Simulation summary

crystal; case; functional; remark; result
(101) surface of α-cristobalite SiO2 with 4.9 Q³ silanols/nm²; band of the O-H stretch of OH bonded to Ru and Si (one mode per cell) at the reacting site before the step O-Ru(C5H5)* + HCOOH → O-Ru(O2CH)* + CpH (earlier: RuCp2 binds at O-H and loses Cp as CpH), cell area 1.6 nm²; r2SCAN+rVV10; not checked against measurements; infrared intensity (per cell, field normal to the surface) 8.1 km/mol
baddeleyite-type HfO2; complex formed by a F substitutional on O and a Sr substitutional on Hf, charge -1, on the O site with 3 Hf at 2.04 to 2.14 Å, atom: Hf with 6 O at 2.04 to 2.22 Å and 1 F at 2.07 Å, 2.1 Å from the defect; HSE06 ΔSCF on r2SCAN geometries; "such values missed their lab check, which had only other elements; the frozen core may make Hf's shifts 10 to 20% too large"; core-level Hf 4f binding-energy shift (relative to the perfect crystal) 0.12 eV